Calculated properties

homogeneous gas-phase protolytic reaction between MoF5 and HCOOH producing Mo(HCOO)F4 and HF | PBE0-D3(BJ)//ωB97X-D3(BJ) (remark: the same calculation in ωB97M-V missed its lab check on transition metals' reaction enthalpies) | 298 K reaction enthalpy -17.7 kJ mol⁻¹
homogeneous gas-phase protolytic reaction between AlH(CH3)I and HI producing AlHI2 and CH4 | CCSD(T)//ωB97X-D3(BJ) | 298 K reaction enthalpy -143.1 kJ mol⁻¹
reaction of In(CH3)3 with Si2Cl6 to form In(SiCl3)(CH3)2 and SiCl3CH3 in the gas phase | PW6B95-D3(BJ)//ωB97X-D3(BJ) (remark: not checked against measurements) | 298 K reaction enthalpy -80.6 kJ mol⁻¹
homogeneous gas-phase protolytic reaction between PtF6 and HBr producing PtBrF5 and HF | CCSD(T)//ωB97X-D3(BJ) (remark: the same calculation in ωB97M-V missed its lab check on transition metals' reaction enthalpies; strong spin-orbit coupling is left out) | 298 K reaction enthalpy -139.4 kJ mol⁻¹
MoH2Cl2 + BH3 → MoH3Cl + BH2Cl (gas-phase ligand exchange) | PBE0-D3(BJ)//ωB97X-D3(BJ) (remark: not checked against measurements) | 298 K reaction enthalpy 49.6 kJ mol⁻¹
TaI5 + SiH(CH3)3 → TaHI4 + SiI(CH3)3 (gas-phase ligand exchange) | PBE0-D3(BJ)//ωB97X-D3(BJ) (remark: not checked against measurements) | 298 K reaction enthalpy -3.5 kJ mol⁻¹
oxidative addition CoCl2(g) + Si2H6(g) → Co(SiH3)2Cl2(g) | r2SCAN-D4//ωB97X-D3(BJ) (remark: the same calculation in ωB97M-V missed its lab check on transition metals' reaction enthalpies; a species has a lower, rearranged form; the bond is only partly broken in the product; a species is a high-lying doublet, not what would really form) | 298 K reaction enthalpy -11.2 kJ mol⁻¹
the gas-phase protolysis WH3(O)F + H2 → WH4(O) + HF | ωB97M-V//ωB97X-D3(BJ) (remark: this method missed its lab check on transition metals' reaction enthalpies) | 298 K reaction enthalpy 185.6 kJ mol⁻¹ | reaction free energy ΔG at 100 °C and 1 bar 175.7 kJ mol⁻¹ | reaction free energy ΔG at 200 °C and 1 bar 173.2 kJ mol⁻¹ | reaction free energy ΔG at 300 °C and 1 bar 170.9 kJ mol⁻¹ | reaction free energy ΔG at 400 °C and 1 bar 168.7 kJ mol⁻¹
Zr(C2H5)F3 + Zn(C2H5)2 → Zr(C2H5)2F2 + Zn(C2H5)F (gas-phase ligand exchange) | r2SCAN-D4//ωB97X-D3(BJ) (remark: not checked against measurements) | 298 K reaction enthalpy 113.6 kJ mol⁻¹
the gas-phase ligand exchange Cu(acac)2 + Al(C2H5)3 → Cu(C2H5)(acac) + Al(C2H5)2(acac), acac: acetylacetonate | r2SCAN-D4//ωB97X-D3(BJ) (remark: not checked against measurements) | 298 K reaction enthalpy -112.0 kJ mol⁻¹
abstraction AlH(CH3)2(g) + CF3(g) → Al(CH3)2(g) + CHF3(g) | r2SCAN-D4//ωB97X-D3(BJ) | 298 K reaction enthalpy -79.5 kJ mol⁻¹
the gas-phase protolysis SnCl4 + CH3C(O)OH → Sn(CH3C(O)O)Cl3 + HCl | PBE0-D3(BJ)//ωB97X-D3(BJ) | 298 K reaction enthalpy 27.0 kJ mol⁻¹
gas-phase protolysis Ta((CH3)3CN)(N(CH3)2)3 + (CH3)2NNH2 → Ta(CH3N(CH3)NH)((CH3)3CN)(N(CH3)2)2 + HN(CH3)2 | PW6B95-D3(BJ)//ωB97X-D3(BJ) (remark: the same calculation in ωB97M-V missed its lab check on transition metals' reaction enthalpies) | 298 K reaction enthalpy -36.6 kJ mol⁻¹
MoH2(O)Cl2 + SiH4 → MoH3(O)Cl + SiH3Cl (gas-phase ligand exchange) | CCSD(T)//ωB97X-D3(BJ) (remark: not checked against measurements) | 298 K reaction enthalpy 1.1 kJ mol⁻¹
SiHCl2CH3 + Al(CH3)3 → SiCl2(CH3)2 + AlH(CH3)2 (gas-phase ligand exchange) | PBE0-D3(BJ)//ωB97X-D3(BJ) (remark: not checked against measurements) | 298 K reaction enthalpy -14.6 kJ mol⁻¹
the gas-phase oxidative addition Ru(dmbd)(CO)2 + H2S → RuH(dmbd)(SH)(CO)2, dmbd: 2,3-dimethylbutadiene | r2SCAN-D4//ωB97X-D3(BJ) (remark: the same calculation in ωB97M-V missed its lab check on transition metals' reaction enthalpies; a species has a lower, rearranged form; the path may end in a higher isomer of the product) | 298 K reaction enthalpy -77.3 kJ mol⁻¹
the gas-phase protolysis HfCl4 + PH3 → Hf(PH2)Cl3 + HCl | PW6B95-D3(BJ)//ωB97X-D3(BJ) (remark: the same calculation in ωB97M-V missed its lab check on transition metals' reaction enthalpies) | 298 K reaction enthalpy 142.7 kJ mol⁻¹
gas-phase protolysis Ru(Me-amd)2(CO)2 + CH3OH → Ru(Me-amd)(CH3O)(CO)2 + HMe-amd, HMe-amd: N,N'-dimethylacetamidine, Me-amd: N,N'-dimethylacetamidinate | PW6B95-D3(BJ)//ωB97X-D3(BJ) (ωB97X-V for some structures) (remark: the same calculation in ωB97M-V missed its lab check on transition metals' reaction enthalpies) | 298 K reaction enthalpy 109.3 kJ mol⁻¹
gas-phase oxidative addition Ir(EtCp)(CO) + HCl → IrH(EtCp)Cl(CO) | PW6B95-D3(BJ)//ωB97X-D3(BJ) (remark: the same calculation in ωB97M-V missed its lab check on transition metals' reaction enthalpies; strong spin-orbit coupling is left out) | 298 K reaction enthalpy -240.6 kJ mol⁻¹
abstraction WOF4(g) + SiH3(g) → WOF3(g) + SiH3F(g) | ωB97M-V//ωB97X-D3(BJ) (remark: this method missed its lab check on transition metals' reaction enthalpies; strong spin-orbit coupling is left out) | 298 K reaction enthalpy -100.7 kJ mol⁻¹ | reaction free energy ΔG at 100 °C and 1 bar -112.1 kJ mol⁻¹ | reaction free energy ΔG at 200 °C and 1 bar -114.6 kJ mol⁻¹ | reaction free energy ΔG at 300 °C and 1 bar -116.9 kJ mol⁻¹ | reaction free energy ΔG at 400 °C and 1 bar -119.1 kJ mol⁻¹
gas-phase reaction (CH3C5H4)Rh(C6H8) + CH3SH → Rh(CH3S)(C6H8) + CH3C5H5, MeCpH: 1-methylcyclopentadiene, chd: 1,3-cyclohexadiene | r2SCAN-D4//ωB97X-D3(BJ) (remark: the same calculation in ωB97M-V missed its lab check on transition metals' reaction enthalpies) | 298 K reaction enthalpy 114.0 kJ mol⁻¹
gas-phase protolysis Ru(Me-amd)2(CO)2 + HCOOH → Ru(Me-amd)(HCOO)(CO)2 + HMe-amd, HMe-amd: N,N'-dimethylacetamidine, Me-amd: N,N'-dimethylacetamidinate | PBE0-D3(BJ)//ωB97X-D3(BJ) (remark: the same calculation in ωB97M-V missed its lab check on transition metals' reaction enthalpies) | 298 K reaction enthalpy 11.4 kJ mol⁻¹
SiBr4 + Ga(CH3)3 → SiBr3CH3 + Ga(CH3)2Br (gas-phase ligand exchange) | CCSD(T)//ωB97X-D3(BJ) (remark: not checked against measurements) | 298 K reaction enthalpy -96.1 kJ mol⁻¹
protolysis reaction NbI5(g) + (CH3)2NNH2(g) → Nb(CH3N(CH3)NH)I4(g) + HI(g) | r2SCAN-D4//ωB97X-D3(BJ) (remark: the same calculation in ωB97M-V missed its lab check on transition metals' reaction enthalpies) | 298 K reaction enthalpy -33.3 kJ mol⁻¹
gas-phase protolysis Rh(hfac)(CO)2 + (CH3)3CNH2 → Rh((CH3)3CNH)(CO)2 + Hhfac, Hhfac: hexafluoroacetylacetone (enol), hfac: hexafluoroacetylacetonate | r2SCAN-D4//ωB97X-D3(BJ) (remark: the same calculation in ωB97M-V missed its lab check on transition metals' reaction enthalpies) | 298 K reaction enthalpy 141.7 kJ mol⁻¹
gas-phase ligand exchange Co(tmeda)Cl2 + SiH2I2 → Co(tmeda)ClI + SiH2ClI, tmeda: tetramethylethylenediamine | PBE0-D3(BJ)//ωB97X-D3(BJ) (remark: not checked against measurements) | 298 K reaction enthalpy -27.3 kJ mol⁻¹
BCl2CH3 + Al(CH3)3 → BCl(CH3)2 + Al(CH3)2Cl (gas-phase ligand exchange) | r2SCAN-D4//ωB97X-D3(BJ) (remark: not checked against measurements) | 298 K reaction enthalpy -97.0 kJ mol⁻¹
the gas-phase ligand exchange BHCl2 + AlH3 → BH2Cl + AlH2Cl | PW6B95-D3(BJ)//ωB97X-D3(BJ) (remark: not checked against measurements) | 298 K reaction enthalpy -72.7 kJ mol⁻¹
the gas-phase ligand exchange TaH2(CH3)Cl2 + BH3 → TaH3Cl2 + BH2CH3 | r2SCAN-D4//ωB97X-D3(BJ) (remark: not checked against measurements) | 298 K reaction enthalpy -10.8 kJ mol⁻¹
abstraction In(CH3)3(g) + NH2(g) → In(CH2)(CH3)2(g) + NH3(g) | PW6B95-D3(BJ)//ωB97X-D3(BJ) | 298 K reaction enthalpy -26.6 kJ mol⁻¹
gas-phase abstraction TiCpCl3 + SiCl3 → TiCpCl2 + SiCl4 | CCSD(T)//ωB97X-D3(BJ) (remark: the same calculation in ωB97M-V missed its lab check on transition metals' reaction enthalpies) | 298 K reaction enthalpy -104.2 kJ mol⁻¹
gas-phase oxidative addition Ru(CH3)Cp(CO) + CH3OH → RuH(CH3O)(CH3)Cp(CO) | PBE0-D3(BJ)//ωB97X-D3(BJ) (remark: the same calculation in ωB97M-V missed its lab check on transition metals' reaction enthalpies; the path may end in a higher isomer of the product) | 298 K reaction enthalpy 2.0 kJ mol⁻¹